First-principles data

reaction of Si(OH)3-OH with H3PO4 in water that breaks the Si-O bond, with 4 extra explicit water molecules and 1 M etchant, via an associative route by ωB97M-V/SMD//B3LYP-D4 (remark: this method missed its lab check) -> Gibbs energy of the reactant complex relative to the separated reactants (25 °C) 10.1 kJ/mol, Gibbs energy of the first transition state relative to the separated reactants (Si-O forms, 25 °C) 65.5 kJ/mol, Gibbs energy of the first intermediate relative to the separated reactants (adduct, 25 °C) 55.5 kJ/mol, Gibbs energy of the second transition state relative to the separated reactants (H transfer, 25 °C) 67.5 kJ/mol, Gibbs energy of the second intermediate relative to the separated reactants (adduct, 25 °C) 57.2 kJ/mol, Gibbs energy of the third intermediate relative to the separated reactants (adduct, 25 °C) 45.8 kJ/mol
cleavage of the Si–O bond by NH3 in water for the Si(OSiH3)3-OH cluster model of SiO2, with 3 extra explicit water molecules and 1 M etchant, via an associative route by LC-ωPBE-D3(BJ)/SMD//B3LYP-D4 (remark: this method missed its lab check) -> Gibbs energy barrier at 25 °C (largest rise from the reactants or any minimum reached first) 132.4 kJ/mol, log10 of the Eyring rate per bond in s⁻¹ (25 °C, 1 mol/L of etchant) -10.4